Computed values

We ran transition-state theory on r2SCAN+rVV10 on HfI4 adsorbed on a full inhibitor layer of trimethoxy(propyl)silane (bound by Si(nPr)(OMe)3 → SiC5H13O2* + CH2O* + ½ H2; 2.0 per nm²) on clean W(110) (1.48 nm² cell, gas at 10 Pa) (remark: not checked against measurements; with estimated vibrations) and found that its log10 of the equilibrium fractional coverage by the intact molecule, ignoring reactions (250 °C) is -8.0. When WCl5 adsorbed on a full inhibitor layer of (dimethylamino)trimethylsilane (bound by SiMe3(NMe2) + H* → SiC3H9* + C2H7N; 2.8 per nm²) on amorphous SiO2 with 4.1×10¹⁴ OH/cm² (1.45 nm² cell, gas at 10 Pa) is calculated with transition-state theory on rev-vdW-DF2//r2SCAN+rVV10 (remark: not checked against measurements; one patch of a glass that a learned potential made; the slab has a lower form; with estimated vibrations), the log10 of the equilibrium fractional coverage by the intact molecule, ignoring reactions (400 °C) is -10.4. When bis(ethylcyclopentadienyl)ruthenium adsorbed on a full inhibitor layer of ethanol (bound by EtOH + OH* → C2H5O* + H2O; 5.4 per nm²) on amorphous Al2O3 with 7.2×10¹⁴ OH/cm² (1.11 nm² cell, gas at 10 Pa) is calculated with transition-state theory on optB88-vdW//r2SCAN+rVV10 (remark: not checked against measurements; one patch of a glass that a learned potential made; the slab has a lower form; with estimated vibrations), the log10 of the equilibrium fractional coverage by the intact molecule, ignoring reactions (250 °C) is -5.6. When pentakis(dimethylamido)tantalum adsorbed on NH2/NH-terminated amorphous Si3N4 (4.3 NH2/nm², 4.3 NH/nm²) (1.16 nm² cell, gas at 10 Pa) is calculated with transition-state theory on ωB97M-V//r2SCAN+rVV10 (remark: not checked against measurements; one patch of a glass that a learned potential made; the slab has a lower form), the log10 of the equilibrium fractional coverage by the intact molecule, ignoring reactions (250 °C) is -4.4. When tricarbonyl(trimethylenemethane)ruthenium adsorbed on a full inhibitor layer of methanethiol (bound by MeSH → CH3S* + ½ H2; 6.3 per nm²), less one molecule per cell, on clean Ru(0001) (1.57 nm² cell, gas at 10 Pa) is calculated with transition-state theory on optB88-vdW//r2SCAN+rVV10 (remark: not checked against measurements; with estimated vibrations), the log10 of the equilibrium fractional coverage by the intact molecule, ignoring reactions (250 °C) is -7.9. We ran transition-state theory on r2SCAN+rVV10 on tricarbonyl(trimethylenemethane)ruthenium adsorbed on a full inhibitor layer of butylphosphonic acid (bound by BuPO3H2 → PC4H10O3* + ½ H2; 5.4 per nm²), less one molecule per cell, on clean Cu(111) (1.48 nm² cell, gas at 10 Pa) (remark: not checked against measurements; the reference layer relaxed to a lower form; with estimated vibrations) and found that its log10 of the equilibrium fractional coverage by the intact molecule, ignoring reactions (250 °C) is -10.0. When W(CO)6 adsorbed on a full inhibitor layer of butanethiol (bound by BuSH → C4H9S* + ½ H2; 5.6 per nm²), less one molecule per cell, on clean TiN(100) (1.78 nm² cell, gas at 10 Pa) is calculated with transition-state theory on rev-vdW-DF2//r2SCAN+rVV10 (remark: not checked against measurements; a structure isn't fully relaxed; the reference layer relaxed to a lower form; with estimated vibrations), the log10 of the equilibrium fractional coverage by the intact molecule, ignoring reactions (250 °C) is -9.8.